First-principles data

r²SCAN run on ordered AlIn1.5Ga0.5NAs2 (Cm, #8) finished: mean nearest-neighbour (NN) separation for indium = 2.327 Å, mean nearest-neighbour (NN) separation for aluminum = 2.058 Å